## hexagonal Hf (P6_3/mmc, #194), Nb_Hf at the (0001) I2 stacking fault
r2SCAN results
distance from Nb to its nearest atom (on the site nearest the fault plane): 3.118 Å
distance from Nb to its nearest atom (far from the fault): 3.097 Å
relaxation volume (far from the fault): -4.1 Å³

## cubic Ir (Fm-3m, #225), Nb solute substituting for Ir at the edge dislocation with Burgers vector 1/2⟨110⟩, b = 1/2⟨110⟩, line direction ⟨112⟩, slip plane (111), defect spacing of 9.4 Å along the line
PBEsol results
distance from Nb to its nearest atom (in the bulk): 2.71 Å
Löwdin charge of Nb (in the bulk): 0.10 e